First-principles data

rev-vdW-DF2//r²SCAN+rVV10 run on a-SiO2 (4.1 OH/nm²), reaction O-H* + O-SnI3* → (O)2SnI2* + HI (later ligand exchange; following O-H* + SnI4 → O-SnI3* + HI; the grafted Sn is bonded to one O of the surface), 1.45 nm² cell (remark: r2SCAN+rVV10 missed its lab check on barriers; one patch of a glass that a learned potential made) finished: activation barrier = 1.46 eV, reverse barrier (from the adsorbed products) = 0.38 eV